Simulation summary

Task: estimate the HSE result for Ti<sub>2</sub>AlN<sub>3</sub> in P6<sub>3</sub>mc (fixed In<sub>2</sub>AlN<sub>3</sub> cell).
Answer: calculated energy gap 0.00 eV

Q: What does EAM (force field) give for CoCu in C2/m?
A: The bulk modulus is 133 GPa.

Q: What does r²SCAN give for rock salt magnesium sulfide?
A: The calculated energy gap is 3.55 eV.

Task: estimate the GGA-PBEsol result for Fe<sub>3</sub>Co<sub>2</sub>Pd in P4/mmm.
Answer: ρ<sub>calc</sub> 9.167 g/cm³, nearest-neighbor distance averaged over all atoms 2.462 Å, unit-cell parameter a 2.722 Å, length of lattice vector c 9.577 Å and ⟨d⟩ from the Pd site to its 14 NNs 2.772 Å

Task: estimate the SCAN result for cubic zirconium carbide.
Answer: average DOS within approximately ±0.2 eV of the Fermi level 0.136 states/eV per atom

Task: estimate the GGA-PBE result for L10 NiFe in P4/mmm.
Answer: enthalpy of formation -0.07 eV/atom

Q: What does LDA give for TaCrN<sub>2</sub> in P3m1 (remark: doubtful: it includes the strain energy of another functional's geometry)?
A: The enthalpy of formation is -0.85 eV/atom.

Task: estimate the LDA result for W4S7Te in Cm (+1.6% uniaxial strain along [100], other dimensions held).
Answer: calculated minimum vertical band gap 1.500 eV

Task: estimate the PET-OMat-S (machine-learned potential) result for Ag<sub>2</sub>Li<sub>2</sub>Ta<sub>3</sub>NbO<sub>12</sub> in R3.
Answer: volume per atom 11.9 Å³/atom

Task: estimate the r²SCAN result for MgZn<sub>2</sub>Te<sub>3</sub> in Cm (+3% uniaxial deformation along [100], cell otherwise fixed).
Answer: nearest-neighbor distance averaged over all atoms 2.697 Å, shortest Mg–X distance (X in the first shell) 2.769 Å and maximum first-shell Mg–neighbour separation r<sub>max</sub> 2.840 Å

Measurements on ZnF2 (P42/mnm) find a highest zone-centre phonon of 522 cm⁻¹ (rutile, B2g Raman).
Task: estimate the PET-OMAD-S (machine-learned potential) result for rutile ZnF2 in P42/mnm (remark: without LO-TO splitting).
Answer: top zone-centre optical mode 502 1/cm

Q: What does PET-OMat-S (machine-learned potential) give for TiAgAl<sub>2</sub> in R3m?
A: The enthalpy of formation is -0.07 eV/atom.

As measured, unstrained GeTe (rhombohedral, R3m) has a highest zone-centre phonon of 122 cm⁻¹ (A1 mode, Raman).
Q: What does r²SCAN give for alpha-germanium telluride in R3m (-0.8% biaxial strain parallel to (11-20)) (remark: without LO-TO splitting)?
A: The top zone-centre optical mode is 156 1/cm.

Task: estimate the GGA-PBE result for SnGe in P63mc (remark: doubtful: it includes the strain energy of another functional's geometry).
Answer: enthalpy of formation 0.06 eV/atom

Q: What does GGA-PBE give for IrCo2Ni in Pmmm (remark: not the ground state)?
A: The volume per atom is 11.9 Å³/atom.

Task: estimate the GGA-PBEsol result for orthorhombic lanthanum yttrium oxide (relaxed from Pna2_1) (remark: doubtful: it includes the strain energy of another functional's geometry).
Answer: enthalpy of formation -3.55 eV/atom